Calculated properties

## hexagonal-diamond Ge, -1.6% (10-10) biaxial strain
GGA-PBEsol results
E_strained − E_unstrained: 5.710 meV per atom
average in-plane stress (σ_xx + σ_yy)/2 (tensile > 0): -2.600 GPa

## monoclinic VHfO4 in P2_1/c, +0.8% strain applied along the [010] axis
MACE-MPA-0 (machine-learned potential) results
E_strained − E_unstrained: 0.326 meV per atom
uniaxial stress (tension positive): 1.139 GPa

## trigonal Zn3HgTe4 in P3m1, +1.5% (11-20) biaxial strain
GGA-PBEsol results
E_strained − E_unstrained: 3.076 meV per atom
average in-plane stress (σ_xx + σ_yy)/2 (tensile > 0): 1.276 GPa

## tetragonal Bi2SnSr in I4/mmm, +1.6% strain along [110], no Poisson relaxation
PET-OMAD-S (machine-learned potential) results
E_strained − E_unstrained: 1.740 meV per atom
uniaxial stress (tension positive): 1.123 GPa

## HfSi3O8 in C2, +0.8% uniaxial strain along [001]
GGA-PBE results
E_strained − E_unstrained: 0.055 meV per atom
uniaxial stress (tension positive): 0.295 GPa

## orthorhombic Ti3CN2 in Immm, -1.6% (001) biaxial strain
GFN1-xTB (tight binding) results
E_strained − E_unstrained: 6.500 meV per atom
average in-plane stress (σ_xx + σ_yy)/2 (tensile > 0): -7.198 GPa

## Cs2Sn2Br3I3 in Pmmm, +1.5% biaxial strain in the (001) plane, other dimensions held
LDA results
remark: doubtful
E_strained − E_unstrained: 2.992 meV per atom

## monoclinic SnSiO4 in P2, +1.6% biaxial (100) strain at constant perpendicular cell length
GGA-PBE results
E_strained − E_unstrained: 1.241 meV per atom
average in-plane stress (σ_xx + σ_yy)/2 (tensile > 0): 1.156 GPa

## orthorhombic TiZrPb2O6 in Pmm2, -1% (001) biaxial strain
GGA-PBE results
E_strained − E_unstrained: 0.904 meV per atom
average in-plane stress (σ_xx + σ_yy)/2 (tensile > 0): -0.903 GPa

## tetragonal Zn3P2, +1.6% strain applied along the [100] axis
GGA-PBE results
E_strained − E_unstrained: 1.303 meV per atom
uniaxial stress (tension positive): 1.543 GPa

## SnZrS4, nanosheet, +2.4% in-plane uniaxial strain perpendicular to the shortest lattice vector, other dimensions fixed
PET-MAD-S 1.6 (machine-learned potential) results
E_strained − E_unstrained: 4.601 meV per atom
uniaxial stress (tension positive): 1.503 N/m

## tetragonal InPS4 in I-4, -2% (001) biaxial strain
LDA results
E_strained − E_unstrained: 1.552 meV per atom
average in-plane stress (σ_xx + σ_yy)/2 (tensile > 0): -0.476 GPa

## orthorhombic TaPb2ScO6 in Amm2, +3.6% biaxial (010) strain at constant perpendicular cell length
SevenNet-l3i5 (machine-learned potential) results
E_strained − E_unstrained: 24.80 meV per atom
average in-plane stress (σ_xx + σ_yy)/2 (tensile > 0): 7.035 GPa

## tetragonal Ni2CoFe3 in P4/mmm, -1% (001) biaxial strain
MEAM (force field) results
E_strained − E_unstrained: 1.994 meV per atom
average in-plane stress (σ_xx + σ_yy)/2 (tensile > 0): -2.847 GPa

## cubic WInO3 in Pm-3m, +1.5% strain applied along the [001] axis
GGA-PBEsol results
E_strained − E_unstrained: 2.861 meV per atom
uniaxial stress (tension positive): 4.687 GPa

## SnSi3 in Fmm2, +3% uniaxial strain along [001]
LDA results
E_strained − E_unstrained: 6.042 meV per atom
uniaxial stress (tension positive): 2.767 GPa

## monoclinic ZnMgSi2O6 in C2/c, [100], [010] shear strain component = +1.5%
rigid-ion Morse (force field) results
E_strained − E_unstrained: 0.366 meV per atom
stress in shear: 0.706 GPa

## ZnPbO2 in P4mm, -2% uniaxial strain along [100]
LDA results
E_strained − E_unstrained: 0.307 meV per atom
uniaxial stress (tension positive): -0.367 GPa

## delta-Ga3Ni5, -1% strain applied along the [001] axis
PET-OMAD-S (machine-learned potential) results
E_strained − E_unstrained: 0.515 meV per atom
uniaxial stress (tension positive): -1.448 GPa

## tetragonal InSc3N4 in P4/mmm, +2% strain along [100], no Poisson relaxation
PET-MAD-S 1.6 (machine-learned potential) results
E_strained − E_unstrained: 5.492 meV per atom
uniaxial stress (tension positive): 7.401 GPa

## hexagonal InTe in P6_3/mmc, -2.4% (0001) biaxial strain
PBE+D3 results
E_strained − E_unstrained: 8.226 meV per atom
average in-plane stress (σ_xx + σ_yy)/2 (tensile > 0): -1.581 GPa

## orthorhombic Na2Ag2Cl3Br in Pmm2, +0.8% (001) biaxial strain
GGA-PBE results
E_strained − E_unstrained: 0.281 meV per atom
average in-plane stress (σ_xx + σ_yy)/2 (tensile > 0): 0.340 GPa

## monoclinic W2V4RuTiO20 in Pm, +2.4% strain along [001], no Poisson relaxation
GGA-PBE results
E_strained − E_unstrained: 3.392 meV per atom
uniaxial stress (tension positive): 2.874 GPa

## trigonal AlGaSc2N4 in P3m1, -0.8% (0001) biaxial strain
GGA-PBEsol results
E_strained − E_unstrained: 1.300 meV per atom
average in-plane stress (σ_xx + σ_yy)/2 (tensile > 0): -2.097 GPa

## In4Ga3P2As5 in R3m, -2.4% biaxial strain in the (0001) plane
MACE-MPA-0 (machine-learned potential) results
E_strained − E_unstrained: 11.18 meV per atom
average in-plane stress (σ_xx + σ_yy)/2 (tensile > 0): -2.915 GPa

## CsSnBr2I in Amm2, -1% uniaxial strain along [001]
PET-MAD-S 1.6 (machine-learned potential) results
E_strained − E_unstrained: 0.310 meV per atom
uniaxial stress (tension positive): -0.239 GPa

## antifluorite Li2O, -2% (111) biaxial strain
PBE+D3(BJ) results
E_strained − E_unstrained: 4.116 meV per atom
average in-plane stress (σ_xx + σ_yy)/2 (tensile > 0): -4.439 GPa

## trigonal SnSi2CGe2 in P3m1, -1% (0001) biaxial strain
PET-MAD-S 1.6+D3(BJ) (machine-learned potential) results
E_strained − E_unstrained: 2.543 meV per atom
average in-plane stress (σ_xx + σ_yy)/2 (tensile > 0): -2.164 GPa

## trigonal ZnMgSe2 in P3m1, +2.4% biaxial (0001) strain at constant perpendicular cell length
GGA-PBE results
E_strained − E_unstrained: 9.620 meV per atom
average in-plane stress (σ_xx + σ_yy)/2 (tensile > 0): 2.510 GPa

## hexagonal In2SeS in P-6m2, -0.5% strain applied along the [11-20] axis
PBE+D3(BJ) results
E_strained − E_unstrained: 0.137 meV per atom
uniaxial stress (tension positive): -0.297 GPa

## rhombohedral ZnHgSSe in R3m, +3% (0001) biaxial strain
GGA-PBEsol results
E_strained − E_unstrained: 11.62 meV per atom
average in-plane stress (σ_xx + σ_yy)/2 (tensile > 0): 2.613 GPa

## hexagonal GdH3O3 in P6_3/m, -1% (0001) biaxial strain
MACE-MPA-0 (machine-learned potential) results
E_strained − E_unstrained: 0.496 meV per atom
average in-plane stress (σ_xx + σ_yy)/2 (tensile > 0): -0.837 GPa